Computed values

Task: estimate the rev-vdW-DF2//r²SCAN+rVV10 result for the reaction Mo(CO)6 → Mo(CO)6* (between the inhibitors) at a full inhibitor layer of butylamine (bound by BuNH2 → C4H10N* + ½ H2; 5.9 per nm²), less one molecule per cell, on bare Mo(110) (1.54 nm² cell) (remark: not checked against measurements).
Answer: reaction energy to the adsorbed products, relative to the separated reactants -2.80 eV

Q: What does RPBE//rev-vdW-DF2 give for *CH2CHCH2O → *CH2CHCHO + *H over Ru(0001) (remark: not checked against measurements)?
A: The reaction energy with each species adsorbed separately is -0.37 eV.